G-La2Si2O7 (P21/c) / r²SCAN / net magnetic moment 0.00 μB/atom
NaInF4 (Cmc21) / GGA-PBE / net magnetic moment 0.00 μB/atom
Ba5Au4Te3 (#164) / r²SCAN+rVV10 / net magnetic moment 0.00 μB/atom
Hg3Te2Br2 (#199) / r²SCAN+rVV10 / net magnetic moment 0.00 μB/atom
TiAl2Si (#139) / GGA-PBEsol / net magnetic moment 0.00 μB/atom
Ti4C3N (Cmmm) / r²SCAN / net magnetic moment 0.00 μB/atom
ThCrB4 (#55) / r²SCAN / net magnetic moment 0.00 μB/atom
Li3IrAl2 (#123) / r²SCAN / net magnetic moment 0.00 μB/atom
scheelite-type silver pertechnetate / r²SCAN+rVV10 / net magnetic moment 0.00 μB/atom
Hf2CoIrBi2 (#122) / r²SCAN+rVV10 / net magnetic moment 0.00 μB/atom
NaLi2Cu2S3 (#166) / r²SCAN+rVV10 / net magnetic moment 0.00 μB/atom
CsSbS2 (#15) / r²SCAN / net magnetic moment 0.00 μB/atom
CsBi2ClF6 (#63) / r²SCAN+rVV10 / net magnetic moment 0.00 μB/atom
Hg2SbF7 (#5) / r²SCAN+D4 / net magnetic moment 0.00 μB/atom
GaAl4Sb5O20 (#109) / r²SCAN / net magnetic moment 0.00 μB/atom
CaCdIn4Sn2 (#123) / r²SCAN / net magnetic moment 0.00 μB/atom
Li4Si2B2O9 (#1) / r²SCAN / net magnetic moment 0.00 μB/atom
Cs2Pb2O3 (I213) / r²SCAN+rVV10 / net magnetic moment 0.00 μB/atom
KZnAl3Ge (#63) / GGA-PBE / net magnetic moment 0.00 μB/atom
Zr2Cd (#139) / r²SCAN / net magnetic moment 0.00 μB/atom
Ca2RuBr6 (#162) / r²SCAN / net magnetic moment 0.00 μB/atom
NaCuCO3 (Ibca) / r²SCAN+rVV10 / net magnetic moment 0.00 μB/atom
Ba3Ga2O5Cl2 (#199) / r²SCAN / net magnetic moment 0.00 μB/atom
NiCu5Al6 (#164) / r²SCAN / net magnetic moment 0.00 μB/atom